Simulation summary

| formula | symmetry | case | functional | remark | result |
|---|---|---|---|---|---|
| ZrSiO4 (zirconium orthosilicate) | I4_1/amd, #141 | Si vacancy (V_Si), charge -1, spin 1/2, about C1 symmetry, nucleus: O with 1 O at 1.31 Å and 2 Zr at 2.20 to 2.32 Å, 1.31 Å from the atom with the most spin | hybrid DFT (HSE06) | the state is in doubt | net p-electron spin within the atom's projector augmented-wave sphere 0.218 electrons |
| (101) surface of α-cristobalite SiO2 with a single-silanol density of 4.9 nm⁻² | - | Al atom (in AlClH2N; bonded to N and Cl, and to 2 O of the surface) of the adsorbed product of the step O-AlCl2* + NH3 → O-AlCl(NH2)* + HCl (earlier: AlCl3 monomer binds at O-H and loses Cl as HCl), coverage 0.61 per nm² | r2SCAN ΔSCF on r2SCAN+rVV10 geometries | its lab check passed, but had no case like this; its calibration, in a metal, may not carry over; the product may have lower forms | BE(Al 2p3/2) relative to E_vac of the surface prior to adsorption (single-line experimental calibration) 80.58 eV |
| orthorhombic platinum silicide | - | - | RPBE//rev-vdW-DF2 | - | heat of formation at 298 K from harmonic phonons -0.647 eV atom⁻¹ |
| isolated system of one neutral gallium atom and one neutral bromine atom | - | lowest electronic state found, relative to the separate atoms | scalar-relativistic Hartree-Fock | not checked against measurements | interaction energy ΔE_int at 0.6 Å 976.4 eV; interaction energy ΔE_int at 0.7 Å 557.8 eV; interaction energy ΔE_int at 0.8 Å 316.2 eV; interaction energy ΔE_int at 0.9 Å 188.8 eV; interaction energy ΔE_int at 1 Å 118.0 eV; interaction energy ΔE_int at 1.1 Å 75.99 eV |